Simulation summary

4H-silicon carbide [P6_3mc, hexagonal], boron–carbon defect pair (B_Si–C_i), 4H polytype, charge -1, on the Si site with 4 C at 1.88 to 1.89 Å, atom: C with 1 B at 1.48 Å and 2 C at 1.60 Å, part of the defect
functional: HSE06 ΔSCF on r2SCAN geometries
remark: such values missed their lab check
core-level C 1s binding-energy shift (relative to the mean over C's sites in the perfect crystal): -0.70 eV

uncovered (0001) face of ruthenium, C atom (in C4H11OSi; bonded to 2 H, O and C) of reacted SiMe3(OEt) (split into C4H11OSi (on Ru) and CH3 (on Ru)), coverage 0.99 per nm²
functional: RPBE ΔSCF on r2SCAN+rVV10 geometries
remark: not checked against measurements; other products may be lower
core-level C 1s binding-energy shift (relative to C bonded to 2 H, O and C in gaseous SiMe3(OEt), after adding the adsorbate-free surface's work function): -1.40 eV

clean (110) surface of RuAl, C atom (bonded to 2 H, C and Al) of intact adsorbed AlEt3, coverage 1.00 per nm²
functional: PBEsol ΔSCF on r2SCAN+rVV10 geometries
remark: not checked against measurements
core-level C 1s binding-energy shift (relative to C bonded to 2 H, C and Al in gaseous AlEt3, after adding the adsorbate-free surface's work function): -1.14 eV

uncovered (110) face of molybdenum, C atom (bonded to 3 H and Al, and to Mo of the surface) of intact adsorbed AlMe2(OiPr), coverage 0.89 per nm²
functional: PBEsol ΔSCF on r2SCAN+rVV10 geometries
remark: not checked against measurements; at best metastable, as a reacted form is lower
core-level C 1s binding-energy shift (relative to C bonded to 3 H and Al in gaseous AlMe2(OiPr), after adding the adsorbate-free surface's work function): -1.39 eV

low-cristobalite SiO2 (101) facet terminated by single silanols at 4.9/nm², C atom (in C8H12HfNO2; bonded to H, 2 C and Hf; one of 5 alike) of the adsorbed product of the step O-Hf(C5H5)(NMe2)2* + HCOOH → O-Hf(C5H5)(NMe2)(O2CH)* + HNMe2 (earlier: HfCp(NMe2)3 binds at O-H and loses NMe2 as HNMe2), coverage 0.61 per nm²
functional: PBEsol ΔSCF on r2SCAN+rVV10 geometries
remark: not checked against measurements; the product may have lower forms
core-level C 1s binding-energy shift (relative to C bonded to H, 2 C and Hf in gaseous HfCp(NMe2)3): 0.38 eV

4H-SiC substrate with its polar faces covered by nitrided SiO2, C atom (bonded to 1 H at 1.10 Å and 3 Si at 1.92 to 2.15 Å; 2.2 Å from the defect's centre; 0.9 Å into the amorphous SiO2 from the interface at the Si face (0001) of 4H-SiC) at an O vacancy (charge +2; 2.0 Å into the amorphous SiO2 from the interface at the Si face (0001) of 4H-SiC) in a stack
functional: HSE06 ΔSCF
remark: atoms' shifts narrowly missed their lab check; one small model of the interface; atoms move off their sites
core-level C 1s binding-energy shift (relative to the same atom without the defect): 0.94 eV

uncovered (110) face of tungsten, C atom (in C6H15O3Si; bonded to 3 H and C; one of 3 alike) of reacted Si(OEt)4 (split into C6H15O3Si (on W) and C2H5O (on W)), coverage 0.88 per nm²
functional: PBEsol ΔSCF on r2SCAN+rVV10 geometries
remark: not checked against measurements; other products may be lower
core-level C 1s binding-energy shift (relative to C bonded to 3 H and C in gaseous Si(OEt)4, after adding the adsorbate-free surface's work function): -0.65 eV

uncovered (0001) face of cobalt, C atom (in C2H6N; bonded to 3 H and N; one of 2 alike) of the adsorbed product of the step SiMe3* → SiMe2* + Me* (earlier: SiMe3(NMe2) dissociates at its bond to NMe2), coverage 1.19 per nm²
functional: PBEsol ΔSCF on r2SCAN+rVV10 geometries
remark: not checked against measurements; the product may have lower forms
core-level C 1s binding-energy shift (relative to C bonded to 3 H and N in gaseous SiMe3(NMe2), after adding the adsorbate-free surface's work function): -0.97 eV

pristine α-Al2O3(0001), C atom (in C4H12NSi; bonded to 3 H and N; one of 2 alike) of the adsorbed product of the step SiMe2(NMe2)2 → SiMe2(NMe2)* + NMe2*, coverage 0.73 per nm²
functional: r2SCAN ΔSCF on r2SCAN+rVV10 geometries
remark: not checked against measurements; the product may have lower forms
core-level C 1s binding-energy shift (relative to C bonded to 3 H and N in gaseous SiMe2(NMe2)2): -0.31 eV
initial-state part of the C 1s shift (relative to C bonded to 3 H and N in gaseous SiMe2(NMe2)2): 0.62 eV
final-state (screening) part of the C 1s shift (relative to C bonded to 3 H and N in gaseous SiMe2(NMe2)2): -0.93 eV

m-zirconia, carbon–silicon defect pair (CO–SiZr), charge -2, on the O site with 4 Zr at 2.15 to 2.27 Å, atom: C with 1 Si at 1.81 Å and 3 Zr at 2.24 to 2.25 Å, part of the defect
functional: r2SCAN ΔSCF
remark: such values missed their lab check; less sure, as charge may have moved towards the hole
core-level C 1s binding-energy shift (relative to interstitial C at charge +4): -11.50 eV
final-state (screening) part of the C 1s shift (relative to interstitial C at charge +4): -1.51 eV

uncovered (111) face of iridium, C atom (bonded to F and 2 C, and to Ir of the surface; one of 2 alike) of intact adsorbed hexafluorobutadiene, coverage 0.98 per nm²
functional: RPBE ΔSCF on r2SCAN+rVV10 geometries
remark: not checked against measurements
core-level C 1s binding-energy shift (relative to C bonded to 2 C and F in gaseous C4F6, after adding the adsorbate-free surface's work function): -3.15 eV

Si (silicon), carbon–chlorine defect pair (C_Si–Cl_i), charge -1, atom: C with 3 Si at 1.89 to 1.90 Å, part of the defect
functional: HSE06 ΔSCF on r2SCAN geometries
remark: such values missed their lab check; one k-point can split like atoms by about 0.3 eV
core-level C 1s binding-energy shift (relative to C on Si's site at charge 0): -2.42 eV

β-Si3N4(0001) termination carrying 6.0 NH2 + 6.0 NH per nm², C atom (in C8H11O2Si; bonded to 2 C and Si) of the adsorbed product of the step N-H* + SiPh(OMe)3 → N-SiPh(OMe)2* + MeOH, coverage 0.67 per nm²
functional: PBEsol ΔSCF on r2SCAN+rVV10 geometries
remark: not checked against measurements; the product may have lower forms
core-level C 1s binding-energy shift (relative to C bonded to 2 C and Si in gaseous SiPh(OMe)3): -1.16 eV

(111)-oriented TiN with O on every N site of the next growth layer and H attached to one of every three such O atoms, C atom (in C6H18HfN3; bonded to 3 H and N; one of 6 alike) of the adsorbed product of the step O-H* + Hf(NMe2)4 → O-Hf(NMe2)3* + HNMe2, coverage 1.08 per nm²
functional: PBEsol ΔSCF on r2SCAN+rVV10 geometries
remark: not checked against measurements; an idealized termination; the product may have lower forms; the hole is probably overscreened in this small cell
core-level C 1s binding-energy shift (relative to C bonded to 3 H and N in gaseous Hf(NMe2)4, after adding the adsorbate-free surface's work function): -1.21 eV

uncovered (111) face of copper, C atom (in C4H13AlN; bonded to 3 H and N; one of 2 alike) of reacted AlH3(NEtMe2) (split into C4H13AlN (on Cu) and H (on Cu)), coverage 1.14 per nm²
functional: RPBE ΔSCF on r2SCAN+rVV10 geometries
remark: not checked against measurements; other products may be lower; the hole is probably overscreened in this small cell
core-level C 1s binding-energy shift (relative to C bonded to 3 H and N in gaseous AlH3(NEtMe2), after adding the adsorbate-free surface's work function): -0.64 eV

Ge (germanium), carbon–tin defect pair (CGe–SnGe), at the measured lattice, charge 0, atom: C with 3 Ge at 2.08 Å and 1 Sn at 2.27 Å, part of the defect
functional: HSE06 ΔSCF on r2SCAN geometries
remark: such values missed their lab check; one k-point can split like atoms by about 0.3 eV
core-level C 1s binding-energy shift (relative to C on Ge's site at charge 0): -0.19 eV

bixbyite-phase Y2O3(111) after hydroxylation, with 3.1 OH/nm² in bridging positions, C atom (in C3H9Si; bonded to 3 H and Si; one of 3 alike) of the adsorbed product of the step O-H* + SiMe3(NMe2) → O-SiMe3* + HNMe2, coverage 0.52 per nm²
functional: HSE06 ΔSCF on r2SCAN+rVV10 geometries
remark: not checked against measurements; the product may have lower forms
core-level C 1s binding-energy shift (relative to C bonded to 3 H and Si in gaseous SiMe3(NMe2)): -0.90 eV

clean NiSi(010) slab (Miller indices referred to the Pnma cell with b shortest), C atom (in CH3Al; bonded to 3 H and Al) of reacted AlHMe2 (split into CH4Al (on Ni and Si) and CH3 (on Si)), coverage 0.89 per nm²
functional: PBEsol ΔSCF on r2SCAN+rVV10 geometries
remark: not checked against measurements; the thin slab distorts; the surface is metastable, as it has a lower form; other products may be lower
core-level C 1s binding-energy shift (relative to C bonded to 3 H and Al in gaseous AlHMe2, after adding the adsorbate-free surface's work function): -1.97 eV

clean surface of InGaZnO4 in the amorphous phase, C atom (in C4H10Al; bonded to 3 H and C; C-C 1.54 Å) of reacted AlEt3 (split into C4H10Al (on O) and C2H5 (on Ga)), coverage 0.86 per nm²
functional: HSE06 ΔSCF on r2SCAN+rVV10 geometries
remark: not checked against measurements; one small patch, and a learned potential made the glass; other products may be lower
core-level C 1s binding-energy shift (relative to C bonded to 3 H and C in gaseous AlEt3): -0.03 eV

bare MgO(100), C atom (bonded to 2 C and N) of intact adsorbed aniline, coverage 0.71 per nm²
functional: PBEsol ΔSCF on r2SCAN+rVV10 geometries
remark: not checked against measurements
core-level C 1s binding-energy shift (relative to C bonded to N and 2 C in gaseous aniline): -0.38 eV

hydroxylated monoclinic HfO2 (-111) facet with 2.3 terminal OH and 2.3 μ-OH groups per nm², C atom (bonded to 2 H, N and C; one of 3 alike) of intact adsorbed NEt3, coverage 0.76 per nm²
functional: HSE06 ΔSCF on r2SCAN+rVV10 geometries
remark: not checked against measurements
core-level C 1s binding-energy shift (relative to C bonded to 2 H, N and C in gaseous NEt3): -0.45 eV

bare AlN(10-10), C atom (bonded to 2 H, O and C) of intact adsorbed EtOH, coverage 1.08 per nm²
functional: r2SCAN ΔSCF on r2SCAN+rVV10 geometries
remark: not checked against measurements; at best metastable, as a reacted form is lower
core-level C 1s binding-energy shift (relative to C bonded to 2 H, O and C in gaseous EtOH): 0.00 eV
initial-state part of the C 1s shift (relative to C bonded to 2 H, O and C in gaseous EtOH): 1.50 eV
final-state (screening) part of the C 1s shift (relative to C bonded to 2 H, O and C in gaseous EtOH): -1.50 eV

adsorbate-free CoSi2(111) cut to expose an intact Si-Co-Si sandwich layer, C atom (bonded to 3 H and C) of intact adsorbed EtCOOH, coverage 0.91 per nm²
functional: PBEsol ΔSCF on r2SCAN+rVV10 geometries
remark: not checked against measurements; at best metastable, as a reacted form is lower; the hole is probably overscreened in this small cell; a charge-transfer final state, so the main line may lie higher
core-level C 1s binding-energy shift (relative to C bonded to 3 H and C in gaseous EtCOOH, after adding the adsorbate-free surface's work function): -0.04 eV